Q: What does harmonic transition-state theory on RPBE//rev-vdW-DF2 give for the reaction HCOO* → HCO* + O* on Pt(111)?
A: The log10 of the rate constant of the forward reaction in s⁻¹ at 200 °C is -5.8, the log10 of the rate constant of the forward reaction in s⁻¹ at 300 °C is -2.6, the log10 of the rate constant of the forward reaction in s⁻¹ at 400 °C is -0.3 and the log10 kb (s⁻¹ per site, unit coverages) at 300 °C is 2.9.

Task: estimate the r²SCAN+rVV10 result for one yttrium atom on an unsupported hexagonal BN monolayer with a 21.8° tilt boundary of five- and seven-membered rings, with N-N bonds (remark: this method missed its lab check).
Answer: Eb at the lowest-energy site, relative to the free atom (positive = bound) 3.79 eV, ΔE at the most stable site vs. bulk Y 0.54 eV and energy of the lowest-energy site referenced to the adatom on the pristine sheet -3.18 eV

Task: estimate the optB88-vdW//rev-vdW-DF2 result for Al(dmap)(CH3)2* → Al(CH3)2* + dmap* on the Al-terminated NiAl(100) surface (dmap: 1-dimethylamino-2-propoxide) (remark: the same calculation in rev-vdW-DF2 missed its lab check).
Answer: energy barrier for the surface reaction from the adsorbed initial state 0.42 eV and transition-state energy referenced to the vapour-phase reactant -1.91 eV

Q: What does transition-state theory on r²SCAN+rVV10 give for an isolated Sb adatom on Re(0001) (remark: this method missed its lab check on barriers)?
A: The hopping rate per path in the easiest direction at 25 °C is 4.9e+09 s⁻¹, the hopping rate per path in the easiest direction at 100 °C is 1.5e+10 s⁻¹ and the hopping rate per path in the easiest direction at 250 °C is 5.6e+10 s⁻¹.

Task: estimate the r²SCAN result for self-trapped holes (a peroxide at charge +2) in amorphous In-Ga-Zn oxide (In:Ga:Zn = 2:3:1) (remark: a learned potential made the glass; not checked against measurements, and a related check on crystals missed).
Answer: SD of ε(+2/0) over sites at the valence band top 0.24 eV and std. dev. over VBM sites of the (+2/0) CTL above the VBM 0.19 eV

Task: estimate the GGA-PBEsol result for an Nb self-adatom on Nb(100) (remark: the same calculation in r2SCAN+rVV10 missed its lab check on metal adatoms).
Answer: adatom adsorption energy E_ads (gas-phase atom as zero, negative if bound) -7.407 eV

Task: estimate the ωB97M-V//ωB97X-D3(BJ) result for the gas-phase dissociation SiF3(iPr-amd)⁻ → SiF3⁻ + iPr-amd (iPr-amd: N,N'-diisopropylacetamidinato) (remark: not checked against measurements; the ion is at best metastable; a dipole-bound anion wouldn't show in this basis).
Answer: 0 K dissociation energy 2.26 eV

Q: What does GGA-PBEsol give for the band of the O-H stretch of OH bonded to two Al (the higher in wavenumber of 2 such; 2 modes per cell) at the reacting site before the step O-H* + RuCp2 → O-Ru(C5H5)* + CpH on hydroxylated α-Al2O3(0001), with 15.3 bridging OH per nm² (1.4 nm² cell) (remark: such values missed their lab check in r2SCAN+rVV10)?
A: The intensity-weighted average harmonic wavenumber is 3757 cm^-1.

Q: What does binary-encounter-Bethe (BEB) theory on Hartree-Fock orbitals with an ωB97M-V threshold give for gaseous TeCl(NiPr2) (name: chloro(diisopropylamido)tellurium) (remark: not checked against measurements)?
A: The 10 eV total electron ionisation (EI) cross-section is 0.635 Å², the 12 eV total electron ionisation (EI) cross-section is 1.52 Å², the 15 eV total electron ionisation (EI) cross-section is 3.88 Å², the 20 eV total electron ionisation (EI) cross-section is 9.52 Å², the 30 eV total electron ionisation (EI) cross-section is 17.6 Å² and the 50 eV total electron ionisation (EI) cross-section is 24.2 Å².

Task: estimate the r²SCAN result for an In atom (bonded to 6 O; 2.67 Å from the defect) at interstitial H (charge +1; as a hydroxyl; nearest metals In at 2.4 Å, Zn at 2.5 Å, In at 2.6 Å, In at 2.7 Å and In at 3.0 Å) in amorphous In-Ga-Zn oxide (In:Ga:Zn = 5:1:6) (remark: such values missed their lab check, which had only other elements; a learned potential made the glass).
Answer: nuclear quadrupole interaction constant C_Q(¹¹⁵In) 238 MHz and electric field gradient asymmetry parameter 0.80

Task: estimate the RPBE//rev-vdW-DF2 result for NiCp(NO) adsorbed on Ni/Si-terminated NiSi(111) precovered with 7.8 Ni per nm² (1.16 nm² cell) (remark: the same calculation in rev-vdW-DF2 missed its lab check on clean surfaces; it binds differently on the clean surface).
Answer: adsorption energy relative to that on the clean surface (positive = destabilized) -0.18 eV

Q: What does r²SCAN on r²SCAN+rVV10 geometries give for an O atom (in a molecule with no bond to the surface; bonded to C; accepting an H bond from N, accepting an H bond from O) of intact adsorbed 2,2,6,6-tetramethyl-3,5-heptanedione (enol) on Si3N4(0001) (β phase, NH2: 6.0 nm⁻², NH: 6.0 nm⁻²) (areal coverage of 0.67 per square nanometer)?
A: The O Bader charge (ground state) is -1.19 e.

Task: estimate the rev-vdW-DF2 on r²SCAN+rVV10 geometries result for the reaction Al-O + H2 → Al-H + H-O of one molecule with one Al-O bond in a-Al2SiO5 (mean of representative bonds, n = 3) (remark: the same calculation in r2SCAN+rVV10 missed its lab check on reaction energies; a learned potential made the glass; the search is unsure in glasses with a metal; many such bonds gave no path; at some sites the attacked bond doesn't fully break).
Answer: ΔEr with respect to the isolated gas molecule and the empty glass host (exothermic if < 0) 2.16 eV

Task: estimate the optB86b-vdW result for an AbA BaB AbA-stacked WSe2/MoSe2/WSe2 heterotrilayer (stacking sequence read from the bottom up, capital letters denote anions, lattice-matched by strain) (remark: not checked against measurements; sensitive to the choice of valence shells).
Answer: interlayer binding energy Eb per interface 25.38 meV/Å²

Task: estimate the r²SCAN result for a boron–fluorine defect pair (B_Be–F_O) in bromellite (beryllia) (charge -1, C1 symmetry, atom: the defect's F, with 3 Be as neighbours).
Answer: largest eigenvalue of the on-site force-constant matrix (all other atoms held fixed) 17.6 eV/Å², on-site IFC (intermediate axis, other atoms fixed) 14.5 eV/Å² and on-site force constant along the softest direction (all other atoms fixed) 8.07 eV/Å²

Q: What does r²SCAN give for boron nitride [#186] (WZ, (0001)[2-1-10] shear loading, other σij = 0)?
A: The true shear stress τ at γ = 1.4% is 4.89 GPa, the true shear stress τ at γ = 3.5% is 12.2 GPa, the true shear stress τ at γ = 7% is 24.1 GPa, the true shear stress τ at γ = 10.5% is 35.4 GPa, the true shear stress τ at γ = 14% is 45.9 GPa and the true shear stress τ at γ = 17.5% is 55.2 GPa.